compound	system	functional	remark	O 1s core ionization energy (relative to the vacuum level of the surface with no adsorbate, calibrated using one experimental peak) [eV]	XPS chemical shift of O 1s from the substrate component [eV]
hydroxylated monoclinic HfO<sub>2</sub>(-111) surface (2.3 terminal OH/nm², 2.3 bridging OH/nm²)	surface O atom (bonded to 3 Hf, and to Al of the adsorbate; 1.1 Å below the adsorbate-free surface's top heavy atom) beside intact adsorbed AlMeCl2, areal coverage of 0.76 per square nanometer	HSE06 ΔSCF on r2SCAN+rVV10 geometries	its lab check passed, but had no case like this; a bond of the surface opens	535.42	0.23